formula	symmetry	system	functional	remark	substitution energy [eV]
AlSe	#186	arsenic-on-selenium substitution (site 4 of 4), 1 in 24	BEEF-vdW	doubtful: it includes the strain energy of another functional's geometry	1.9
Co2NiAg	P4/mmm	Al substituting for Ni, 1 in 8	vdW-DF2	doubtful: it includes the strain energy of another functional's geometry	-1.1
RbGeF2Cl	P21/m	Te substituting for Cl, 1 in 6	PBEsol+D3(BJ)	doubtful: it includes the strain energy of another functional's geometry	2.9
TaW3S2Se6	#187	arsenic-on-selenium substitution (site 1 of 3), 1 in 18	r2SCAN	doubtful: it includes the strain energy of another functional's geometry	1.7